Computed values

Rb2Li2ZrTe4 [C2], neutral Rb vacancy, 36-atom cell, from the pure elements
functional: PET-OMat-S (machine-learned potential)
formation energy: 2.33 eV

trigonal HfRhGe [P31m, No. 157], neutral germanium-on-hafnium antisite (GeHf), 27-atom supercell, referenced to the pure elements
functional: r2SCAN
formation energy: 2.96 eV

tetragonal NbRh2Zn [I4/mmm, No. 139], neutral rhodium vacancy (VRh), 32-atom supercell, referenced to the pure elements
functional: r2SCAN
formation energy: 2.64 eV

hexagonal ZrMo2N3 [P6_3/mcm, No. 193], neutral molybdenum-on-zirconium antisite (MoZr), 36-atom supercell, referenced to the pure elements
functional: MACE-MPA-0 (machine-learned potential)
formation energy: 1.64 eV

orthorhombic YMnSi [Pnma, No. 62], neutral silicon-on-manganese antisite (SiMn), 24-atom supercell, referenced to the pure elements
functional: HSE06
remark: doubtful: it includes the strain energy of another functional's geometry
formation energy: 0.47 eV

cubic Ti3Cu [Pm-3n, No. 223], neutral titanium-on-copper antisite (TiCu), supercell size: 32 atoms, chemical potential limit: Ti-rich
functional: r2SCAN
formation energy: 1.10 eV

Pb6SnSSe6 [Cm], neutral Se vacancy (site 2 of 6), 42-atom cell, from the pure elements
functional: r2SCAN
formation energy: 2.55 eV

monoclinic In4SnO8 [C2/m, No. 12], neutral indium vacancy (VIn) (4-fold site), 26-atom supercell, referenced to the pure elements
functional: optB88-vdW
formation energy: 8.25 eV

tetragonal CaRuCoSi2 [I-4m2, No. 119], neutral calcium vacancy (VCa), 25-atom supercell, referenced to the pure elements
functional: HSE06
remark: doubtful: it includes the strain energy of another functional's geometry
formation energy: 3.88 eV

monoclinic PdHF6 [C2/m, No. 12], neutral fluorine vacancy (VF) (2-fold site), 32-atom supercell, referenced to the pure elements
functional: r2SCAN
remark: doubtful: it includes the strain energy of another functional's geometry
formation energy: 2.21 eV

triclinic bismuth sulfide [P-1, No. 2], neutral sulfur vacancy (VS) (4-fold site), supercell size: 30 atoms, chemical potential limit: S-rich
functional: PBEsol
formation energy: 1.46 eV

monoclinic AgSAsO [P2_1, No. 4], neutral silver vacancy (VAg) (site 2 of 2), 32-atom supercell, referenced to the pure elements
functional: revTPSS
remark: doubtful: it includes the strain energy of another functional's geometry
formation energy: 0.58 eV

trigonal La9In3C2 [P-3m1, No. 164], neutral indium vacancy (VIn) (site 2 of 2), 28-atom supercell, referenced to the pure elements
functional: r²SCAN+SOC
remark: doubtful: it includes the strain energy of another functional's geometry
formation energy: 2.92 eV

tetragonal MgAu2Bi [P4/mmm, No. 123], neutral magnesium-on-gold antisite (MgAu), 32-atom supercell, referenced to the pure elements
functional: MS0
remark: doubtful: it includes the strain energy of another functional's geometry
formation energy: -0.12 eV

monoclinic Ba6S5Te [C2/m, No. 12], neutral barium vacancy (VBa) (site 2 of 2), 36-atom supercell, referenced to the pure elements
functional: PET-OMat-S (machine-learned potential)
formation energy: 5.80 eV

tetragonal V2MoAu [P4/mmm, No. 123], neutral vanadium-on-gold antisite, 32-atom supercell, referenced to the pure elements
functional: PBEsol
formation energy: 0.06 eV